Calculated properties

LiNaTaNbSe6 (space group Amm2), 2 + 2 superlattice by PBEsol => hole mass (harmonic mean over directions) 0.683 m_e
PbSnW6 (space group Pm-3, #200), 1/1 superlattice by PBEsol (remark: doubtful: two programs disagree under PBEsol) => extinction coefficient at 589 nm 3.127